DFT results

At the r²SCAN+rVV10 level, SiH2(NMe2)2 adsorbed on amorphous SiO2 with 4.1 OH per nm² (coverage 0.69 per nm², intact) (remark: one small patch, and a learned potential made the glass; the surface is metastable, as it has a lower form) shows a shortest H-bond distance r(H···N), surface O-H donor of 1.51 angstrom, a largest adsorption-induced change in Si-N bond length of 0.069 angstrom, a largest adsorption-induced change in C-N bond length of 0.028 angstrom and a largest adsorption-induced change in Si-H bond length of -0.011 angstrom.